Q: What does r²SCAN+rVV10 give for trigonal SSb₃Te₂ (space group P3̄m1)?
A: The calculated density is 5.96 g cm⁻³, the formation energy ΔEcp relative to the most competing phases is 10 meV/atom, the atomization energy per atom is 2.90 eV per atom and the density of states at the Fermi level is 0.00 per eV per atom.

Task: estimate the r²SCAN+rVV10 result for trigonal CdFHO (space group P3̄m1).
Answer: calculated density 5.47 g cm⁻³, formation energy ΔEcp relative to the most competing phases 90 meV/atom and atomization energy per atom 3.48 eV per atom